{"formula": "LaNi3Zn2", "sg": "Cmcm", "xc": "MACE-MPA-0 (machine-learned potential)", "B_0 [GPa]": 77}
{"formula": "orthorhombic BaSrCa2Zn2N4", "sg": "Amm2", "xc": "DFT (PBEsol)", "B_0 [GPa]": 70}
{"formula": "hexagonal GdCuGe", "sg": "P63/mmc", "xc": "DFT (PBEsol)", "B_0 [GPa]": 94}
{"formula": "orthorhombic Ga2BAs2Sb", "sg": "Imm2", "xc": "PET-MAD-S 1.6 (machine-learned potential)", "B_0 [GPa]": 76}
{"formula": "Rh3Ni4", "sg": "I4/mmm", "xc": "DFT (PBEsol)", "B_0 [GPa]": 243}
{"formula": "rhombohedral KZn4Bi3", "sg": "R-3m", "xc": "PET-OMat-S (machine-learned potential)", "B_0 [GPa]": 24}
{"formula": "trigonal PdAuNiSn2", "sg": "P3m1", "xc": "MACE-MPA-0 (machine-learned potential)", "B_0 [GPa]": 105}
{"formula": "tetragonal InAlSe2", "sg": "I4/mcm", "xc": "SG4", "B_0 [GPa]": 36}